orthorhombic Tl₄PbI₆ (space group Pbam, orthorhombic) was studied in r2SCAN+rVV10, where its electron effective mass m* equals 0.37 m₀.